{"formula": "SrCaCo4GaB3", "sg": "C2", "xc": "HSE06", "remark": "doubtful: it includes the strain energy of another functional's geometry", "E_mix (ref. SrCaCo4Ga4 and SrCaCo4B4, both F222) [meV per atom]": 69.39}